crystal & space group & functional & magnetization M [μB/atom] \\
\hline
BaSbTe2 & P4/mmm & GGA-PBEsol & 0.00 \\
C15 LuRh2 & Fd-3m & r²SCAN & 0.00 \\
Li3Ga & Pm-3m & GGA-PBE & 0.00 \\
Ga$_{2}$ZnZr & P4$_{2}$/mmc & r²SCAN & 0.00 \\
Na$_{3}$BP$_{2}$ & C2/m & r2SCAN+rVV10 & 0.00 \\
Na$_{3}$SbBr$_{6}$ & R$\bar{3}$ & r2SCAN+rVV10 & 0.00 \\
Lu$_{3}$BO$_{12}$C$_{3}$ & R32 & r²SCAN & 0.00 \\
In$_{4}$NiLu & Cmcm & r²SCAN & 0.00 \\